Within r2SCAN, ZrTi3N4 (Cmmm, No. 65) is found to have a phonon cutoff energy of 76 meV. Within r2SCAN, Li2IrIn (F-43m, No. 216) is found to have a phonon cutoff energy of 51 meV. Nd2Zn17 (R-3m, No. 166) was studied in r2SCAN, where its phonon cutoff energy equals 32 meV. Within PBEsol+SOC, HfAu3 (Pmmn, No. 59) is found to have a phonon cutoff energy of 20 meV. Within r2SCAN, Ca2Cu6P5 (I4/mmm, No. 139) is found to have a phonon cutoff energy of 52 meV. Within r2SCAN, CaPtSi3 (I4mm, No. 107) is found to have a phonon cutoff energy of 52 meV. Within r2SCAN, Ni3In2Sn (P6/mmm) is found to have a phonon cutoff energy of 33 meV. Within r2SCAN, LaRh2Ga2 (P4/nmm) is found to have a phonon cutoff energy of 30 meV.